First-principles data

| Formula | Symmetry | Case | Theory | Remark | Specific surface energy [J m⁻²] |
|---|---|---|---|---|---|
| Cu3Au-type ZnPt3 | - | (111) face, 4.5-Å-thick slab | PET-OMat-S (machine-learned potential) | - | 1.42 |
| orthorhombic platinum nickel germanide (PtNiGe2) | Pmc21, #26 | (010) face, 17.9-Å-thick slab | DFT (PBEsol) | - | 1.89 |
| tetragonal scandium indium aluminum nitride (Sc3InAlN5) | I4mm, #107 | (110) face, 6.7-Å-thick slab | DFT (PBE) | doubtful: it includes the strain energy of another functional's geometry | 0.95 |
| Cd2HgSTe2 | Imm2 | (010) surface, 6.7 Å film | PET-MAD-S 1.6+D3(BJ) (machine-learned potential) | - | 0.39 |
| monoclinic copper(II) fluoride | P21/c, #14 | (010) face, 7.0-Å-thick slab | PET-MAD-S 1.6 (machine-learned potential) | - | 0.83 |
| RuIrCo3 | I4mm | (110) surface, 7.4 Å film | MACE-MPA-0 (machine-learned potential) | - | 2.53 |
| trigonal Mg2PCl | P3m1, #156 | (11-20) face, 5.9-Å-thick slab | TPSS | doubtful: it includes the strain energy of another functional's geometry | 0.66 |
| cubic Ce-Cu-Bi compound CeCuBi | F-43m, #216 | (110) face, 4.8-Å-thick slab | MACE-MPA-0 (machine-learned potential) | - | 0.73 |